Calculated properties

Mo in place of one Si atom 5.3 Å below the Si-terminated ZrSi2(021) surface, axes c < a < b, Mo relaxes off the site | rev-vdW-DF2 (remark: this method missed its lab check on pure metals) | E$_{sub}$ (Mo replacing Si, solid Mo and Si as references) 2.78 eV
neutral Cr atom interacting with a neutral Br atom in vacuum, b = 0 trajectory on the lowest electronic state found, as a function of relative translational energy | scalar-relativistic Hartree-Fock (remark: not checked against measurements) | minimum interatomic separation R$_{min}$ in a collision at 1000 eV 0.556 Å | minimum interatomic separation R$_{min}$ in a collision at 3000 eV 0.3874 Å